Simulation summary

crystal	space group	case	theory	net magnetization [μ_B/atom]
tetragonal V$_{2}$GaS$_{4}$	No. 141	uniaxial strain ε = +1% along [110]	r²SCAN	0.00